- YIrPtSi2 (P4/nmm): r²SCAN lattice constant a 4.108 Å, lattice constant c 9.940 Å, density 10.54 g/cm³, mean distance to the nearest neighbour 2.559 Å, shortest distance between two atoms 2.410 Å
- Hf3PdNi2Al3 (P-62m), Co substituting for Ni, 25% Co: r²SCAN lattice constant a 6.990 Å, lattice constant c 3.413 Å, mean distance from the doped site to its 9 nearest neighbours 2.658 Å, change in volume per atom -0.362 %
- NiAs-type IrSn (P63/mmc), bismuth substituting for iridium, 5.56% Bi substitution: r²SCAN lattice constant a 4.060 Å, lattice constant c 5.584 Å, mean distance from the doped site to its 8 nearest neighbours 2.927 Å, change in volume per atom 2.652 %
- carborundum (Amm2): HSE lattice constant a 3.081 Å, lattice constant b 6.282 Å, lattice constant c 8.948 Å